| Crystal | System | Theory | Remark | Core-level N 1s binding-energy shift (relative to N bonded to 2 C and Hf in gaseous Hf(NMe2)4) [eV] |
|---|---|---|---|---|
| hydroxylated monoclinic HfO2 (-111) facet with 2.3 terminal OH and 2.3 μ-OH groups per nm² | N atom (in C4H13HfN2O; bonded to 2 C and Hf, and to Hf of the surface; one of 2 alike) of the adsorbed product of the step O-Hf(NMe2)3* + H2O → O-Hf(NMe2)2(OH)* + HNMe2 (earlier: Hf(NMe2)4 binds at O-H and loses NMe2 as HNMe2), adsorbed at a surface density of 0.76 × 10¹⁴ per cm² | HSE06 ΔSCF on r2SCAN+rVV10 geometries | not checked against measurements; the product may have lower forms | 0.25 |